{"formula": "orthorhombic C₂HfNb₂", "sg": "Immm", "case": "(001)-oriented surface, terminated by half a layer of Hf over C", "xc": "r2SCAN", "Δz of surface Hf (positive away from the slab center) [Å]": -0.20}
{"formula": "rhombohedral C₃In₂N₆", "sg": "R3̄c", "case": "(112̄0)-oriented surface, terminated by CN₄ over 2 C", "xc": "r2SCAN", "Δz of surface C (positive away from the slab center) [Å]": -0.06, "Δz of surface N (positive away from the slab center) [Å]": -0.04}
{"formula": "cubic TaW", "sg": "Fd3̄m", "case": "(100)-oriented surface, terminated by TaW over TaW", "xc": "r2SCAN", "Δz of surface Ta (positive away from the slab center) [Å]": -0.07, "Δz of surface W (positive away from the slab center) [Å]": -0.26}
{"formula": "orthorhombic BCo", "sg": "Pnma", "case": "(001)-oriented surface, terminated by BCo over BCo", "xc": "r2SCAN", "Δz of surface B (positive away from the slab center) [Å]": -0.19, "Δz of surface Co (positive away from the slab center) [Å]": -0.12}
{"formula": "hexagonal CuS", "case": "(101̄0)-oriented surface, terminated by Cu (out of Cu₃S) over Cu₂S (out of Cu₃S) and 4 S", "xc": "r2SCAN", "Δz of surface Cu (positive away from the slab center) [Å]": -1.64}
{"formula": "tetragonal LiPd₂Tl", "sg": "I4/mmm", "case": "(112)-oriented surface, terminated by LiPd₂Tl over LiPd₂Tl", "xc": "r2SCAN", "Δz of surface Pd (positive away from the slab center) [Å]": -0.20, "Δz of surface Li (positive away from the slab center) [Å]": 0.12, "Δz of surface Tl (positive away from the slab center) [Å]": 0.16}
{"formula": "monoclinic CrO₄Sr", "sg": "P2₁/c", "case": "(010)-oriented surface, terminated by half a layer of O over O, SrCrO, O, O, SrCrO, O, 2 O and O", "xc": "r2SCAN", "Δz of surface O (positive away from the slab center) [Å]": -0.07}
{"formula": "monoclinic AlNbO₈Sr₄", "sg": "P2₁/c", "case": "(100)-oriented surface, terminated by Sr over O", "xc": "r2SCAN", "Δz of surface Sr (positive away from the slab center) [Å]": -0.10}
{"formula": "monoclinic Mg₂O₇V₂", "sg": "C2/c", "case": "(011)-oriented surface, terminated by 2 O over O", "xc": "r2SCAN", "Δz of surface O (positive away from the slab center) [Å]": -0.07}
{"formula": "D03 Co₃Fe", "case": "(111)-oriented surface, terminated by half a layer of Fe over Co", "xc": "r2SCAN", "Δz of surface Fe (positive away from the slab center) [Å]": -0.17}
{"formula": "orthorhombic BaMnS₂", "sg": "Cmcm", "case": "(130)-oriented surface, terminated by Mn over BaS", "xc": "r²SCAN+rVV10", "Δz of surface Mn (positive away from the slab center) [Å]": -0.52}
{"formula": "orthorhombic Se₅Ta", "sg": "Cmcm", "case": "(010)-oriented surface, terminated by 2 Se over Se", "xc": "r²SCAN+rVV10", "Δz of surface Se (positive away from the slab center) [Å]": 0.01}
{"formula": "trigonal Cs₂F₆Tc", "sg": "P3̄m1", "case": "(0001)-oriented surface, terminated by Cs over 3 F", "xc": "r2SCAN", "Δz of surface Cs (positive away from the slab center) [Å]": -0.12}
{"formula": "rhombohedral ordered Sn₀.₁₂₅Ge₀.₈₇₅Te", "sg": "R3m", "case": "(112̄0)-oriented surface, terminated by half a layer of Ge₄Te₄ over SnGe₃Te₄", "xc": "r²SCAN+rVV10", "Δz of surface Te (positive away from the slab center) [Å]": 0.00, "Δz of surface Ge (positive away from the slab center) [Å]": -0.36}
{"formula": "orthorhombic perovskite InO₃Y", "case": "(121)-oriented surface, terminated by O over 2 O", "xc": "r2SCAN", "Δz of surface O (positive away from the slab center) [Å]": -0.06}
{"formula": "orthorhombic Ca₂Si₃Zn", "sg": "Fmmm", "case": "(001)-oriented surface, terminated by half a layer of Ca over ZnSi", "xc": "r2SCAN", "Δz of surface Ca (positive away from the slab center) [Å]": -0.11}